Computed values

compound & symmetry & functional & result \\
\hline
monoclinic Zr2O3I2 & #12 & DFT-r2SCAN & mass per unit volume 5.55 g/cm3; decomposition energy ΔEd (compound minus competing phases) 101 meV atom⁻¹; cohesion energy 5.90 eV per atom \\
tetragonal ZnBeO2 & #92 & DFT-r2SCAN & mass per unit volume 4.73 g/cm3; decomposition energy ΔEd (compound minus competing phases) 56 meV atom⁻¹; cohesion energy 4.96 eV per atom \\
orthorhombic CuNb29N50 & #38 & DFT-r2SCAN & mass per unit volume 5.57 g/cm3; decomposition energy ΔEd (compound minus competing phases) 82 meV atom⁻¹; cohesion energy 6.32 eV per atom; density of states at the Fermi level 0.23 per eV per atom \\
monoclinic Bi2MnSe4 & #12 & r2SCAN+rVV10 & mass per unit volume 7.09 g/cm3; decomposition energy ΔEd (compound minus competing phases) 1 meV atom⁻¹; cohesion energy 3.34 eV per atom \\
Cs3Ni2Se4 & P21/m & DFT-r2SCAN & mass per unit volume 4.56 g/cm3; decomposition energy ΔEd (compound minus competing phases) 32 meV atom⁻¹; cohesion energy 3.27 eV per atom \\
SnSe5 & C2/m & r2SCAN+rVV10 & mass per unit volume 5.61 g/cm3; decomposition energy ΔEd (compound minus competing phases) 102 meV atom⁻¹; cohesion energy 2.95 eV per atom \\
monoclinic CaNdSc4O8 & #14 & DFT-r2SCAN & mass per unit volume 4.86 g/cm3; decomposition energy ΔEd (compound minus competing phases) 37 meV atom⁻¹; density of states at the Fermi level 0.15 per eV per atom \\
cubic NaSr3GeSe3 & #217 & DFT-r2SCAN & mass per unit volume 4.14 g/cm3; cohesion energy 4.00 eV per atom \\